HSE06 at r2SCAN's lattice gives the complex formed by H at an interstitial site and C on the N site in AlN (Cs geometry, charge q = +1) a C–H bond length at the defect of 1.103 Å.

r2SCAN predicts that C on O's site with added H near the interface of amorphous HfO2 on amorphous InGaZn4O7 (6.2 Å into the amorphous InGaZn4O7 from interface 1) (remark: one site in one model; one charge is only metastable; the glass itself may hold the carrier; includes a wider rearrangement of the stack; an unsure charge correction; the same calculation in HSE06 missed its lab check) has a thermodynamic charge-state transition energy (+7/+5) measured from the valence band top of amorphous InGaZn₄O₇ of 2.26 eV.

r2SCAN predicts that an O atom (bonded to 2 Ga and 1 Zn; 2.82 Å from the defect) at interstitial H (charge -1; as H on metal; nearest metals Ga at 1.7 Å, Zn at 1.7 Å, Ga at 2.6 Å, Zn at 2.9 Å and Zn at 3.3 Å) in amorphous Ga-Zn-O with Ga:Zn = 1:2 (remark: such values missed their lab check; a learned potential made the glass; usually not the lowest form at this charge; the sign means little, as η is near 1) has a ¹⁷O quadrupolar coupling constant C_Q of 4.86 MHz and an EFG asymmetry parameter η of 0.92.

HSE06 predicts that the complex formed by Y on the Hf site and Sr on the Hf site in ferroelectric orthorhombic HfO₂ (charge 0, spin 1/2, about C1 symmetry, nucleus: Sr with 8 O at 2.33 to 2.86 Å, part of the defect, 2.47 Å from the atom with the most spin) (remark: a lower, rearranged state exists; the electron may be partly the host's own; the isotropic part lacks core polarization) has an isotropic hyperfine interaction constant A_iso for ⁸⁷Sr of 0.80 MHz and an axial hyperfine constant b(⁸⁷Sr) (with A∥ = a + 2b) of -0.62 MHz.

HSE06 ΔSCF gives an N atom (bonded to 3 Si at 1.67 to 1.73 Å; 4.3 Å from the defect's centre; 3.7 Å into the amorphous Si3N4 from the other interface) at interstitial H (charge -1; 4.6 Å into the amorphous Si3N4 from the interface) in a stack of Si₃N₄ on (001)-oriented Si (remark: atoms' shifts narrowly missed their lab check; one small model of the interface) a N 1s chemical shift relative to the same atom in the absence of the defect of -0.16 eV.

r2SCAN gives the complex formed by N on the O site and N on the O site in rhombohedral perovskite LaAlO₃ (charge +1, C1 symmetry, atom: the other of the defect's two N, with 1 N, 1 Al and 2 La as neighbours) a largest wavenumber from the one-atom partial Hessian (rest of the lattice frozen) of 754 cm⁻¹, a middle principal Einstein frequency of the atom with the rest of the lattice held fixed of 594 cm⁻¹ and an Einstein wavenumber along the softest principal axis (all other atoms fixed) of 508 cm⁻¹.

r2SCAN+rVV10 on rev-vdW-DF2 geometries gives an ordered monolayer of the phosphonic acid C11H25O4P (R-PO(OH)2 → RPO3H* + ½ H2, R = 11-hydroxyundecyl) on bare Ir(111) (4.49 molecules per nm², 2 per cell) (remark: not checked against measurements) a WF of the uncoated surface of 5.64 eV.

HSE06 predicts that Fe on Ga's site next to Ge on Ga's site in β-Ga2O3 (C2/m) (charge 0, spin 2, on the Ga site with 4 O at a mean 1.84 Å and the Ga site with 6 O at a mean 2.00 Å, about C1 symmetry, nucleus: Fe with 6 O at 2.00 to 2.20 Å, part of the defect and with the most spin) (remark: transition-metal guests' couplings missed their lab check; the orbital term is left out, and may be large) has a ⁵⁷Fe hyperfine principal value of smallest magnitude of -9.57 MHz, a principal value of A(⁵⁷Fe) with the middle absolute value of -25.1 MHz, a largest-magnitude principal component of A(⁵⁷Fe) of -28.9 MHz and a ⁵⁷Fe Fermi contact hyperfine term due to core spin polarization of -31.3 MHz.

PBEsol gives orthorhombic TiSi₂ (Cmcm) (C49 structure, axes a < c < b, shear on (001) along [100], all other stresses relaxed) a Cauchy shear stress at 1.4% shear strain of 2.08 GPa, a Cauchy shear stress at 3.5% shear strain of 5.14 GPa, a Cauchy shear stress at 7% shear strain of 9.94 GPa, a Cauchy shear stress at 10.5% shear strain of 14.1 GPa and a Cauchy shear stress at 14% shear strain of 17.3 GPa.

r2SCAN with HSE06 band edges + a polaron self-interaction correction predicts that Ag on the Pb site in rhombohedral ordered PbZr₀.₅Ti₀.₅O₃ (R3m) (3a site, 9-fold coordinated by O, average neighbour distance 2.77 Å, at the chemical potentials giving the lowest formation energy, μ_Ag = 0 eV and μ_Pb = -1.39 eV referenced to the elements) (remark: not checked against measurements) has a defect formation energy at the valence band maximum (q = 0) of 1.70 eV.

HISS gives a Si vacancy near the interface of Al2O3 on 4H-SiC(0001) (5.9 Å into the 4H-SiC from interface 1, the Si face, (0001), of 4H-SiC against Al2O3, at a site bonded to 4 C) (remark: one site in one model; the same calculation in HSE06 missed its lab check) a (-1/-2) charge transition level above the VBM of 4H-SiC of 2.83 eV, a (-2/-3) charge transition level above the VBM of 4H-SiC of 3.14 eV and a (-3/-4) charge transition level above the VBM of 4H-SiC of 3.64 eV.

harmonic transition-state theory on rev-vdW-DF2 gives Rh(acac)(CO)₂* → Rh(CO)₂* + acac* on Rh(211) with 11.2 B per nm² preadsorbed (1.78 nm² cell, acac: acetylacetonate) (remark: this method missed its lab check on clean surfaces' barriers; no saddle, and the path may rise further; may be too fast, as any rise to the separated fragments isn't counted) a log₁₀ of the surface reaction probability per collision from the gas phase at 300 °C of 0.0.